First-principles data

crystal, space group, case, method, remark, result
rock salt CsF, Fm-3m, -0.8% strain applied along the [001] axis, rSCAN, doubtful, hole conductivity effective mass (directional harmonic mean) 1.883 m₀
orthorhombic BaMgS₂, Cmcm, -, DFT (PBEsol), -, hole conductivity effective mass (directional harmonic mean) 0.671 m₀
monoclinic Lu₃ScC₂F₄, Cm, -, r2SCAN+D3(BJ), doubtful, hole conductivity effective mass (directional harmonic mean) 0.914 m₀
monoclinic Mg₂ZrO₄, C2/m, -, r2SCAN meta-GGA, -, hole conductivity effective mass (directional harmonic mean) 0.992 m₀; G_VRH 63.56 GPa; VRH-averaged elastic modulus E 166.0 GPa; ν_VRH 0.306; longitudinal wave velocity of the polycrystalline aggregate 7.775 km s⁻¹
orthorhombic MgPb₄S₅, Immm, -, DFT (PBEsol), -, hole conductivity effective mass (directional harmonic mean) 0.279 m₀; G_VRH 30.17 GPa; VRH-averaged elastic modulus E 77.71 GPa; ν_VRH 0.288; longitudinal wave velocity of the polycrystalline aggregate 3.815 km s⁻¹; shear sound speed (polycrystalline) 2.082 km s⁻¹
tetragonal Be₂ZnSe₂Te, I-4m2, -, LMBJ, -, hole conductivity effective mass (directional harmonic mean) 0.395 m₀
tetragonal BaAg₂SiS₄, I-42m, -, DFT (PBEsol), -, hole conductivity effective mass (directional harmonic mean) 0.480 m₀; G_VRH 16.10 GPa; VRH-averaged elastic modulus E 44.14 GPa; elastic constant C11 86.66 GPa; elastic constant C12 74.81 GPa; elastic constant C13 43.44 GPa
orthorhombic KLi₂Sb, Amm2, -, WC, doubtful, hole conductivity effective mass (directional harmonic mean) 0.419 m₀